{"compound": "WO2Cl2 + H2S → WO(OH)(SH)Cl2 (addition, gas phase)", "method": "transition-state theory with Eckart tunneling on PBE0-D3(BJ)//ωB97X-D3(BJ)", "remark": "not checked against measurements; may be far slower at low pressure", "common logarithm of the high-pressure limiting rate coefficient in cm³ molecule⁻¹ s⁻¹ at 100 °C": -20.7, "common logarithm of the high-pressure limiting rate coefficient in cm³ molecule⁻¹ s⁻¹ at 200 °C": -19.3, "common logarithm of the high-pressure limiting rate coefficient in cm³ molecule⁻¹ s⁻¹ at 300 °C": -18.4, "common logarithm of the high-pressure limiting rate coefficient in cm³ molecule⁻¹ s⁻¹ at 400 °C": -17.6}
{"compound": "gas-phase silylation Cu(dmap)2 + SiH2Cl2 → Cu(SiHCl2)(dmap) + Hdmap", "system": "Hdmap: 1-dimethylamino-2-propanol, dmap: 1-dimethylamino-2-propoxide", "method": "transition-state theory with Eckart tunneling on PBE0-D3(BJ)//ωB97X-D3(BJ)", "remark": "not checked against measurements", "common logarithm of the high-pressure limiting rate coefficient in cm³ molecule⁻¹ s⁻¹ at 100 °C": -21.5, "common logarithm of the high-pressure limiting rate coefficient in cm³ molecule⁻¹ s⁻¹ at 200 °C": -20.3, "common logarithm of the high-pressure limiting rate coefficient in cm³ molecule⁻¹ s⁻¹ at 300 °C": -19.5, "common logarithm of the high-pressure limiting rate coefficient in cm³ molecule⁻¹ s⁻¹ at 400 °C": -19.0}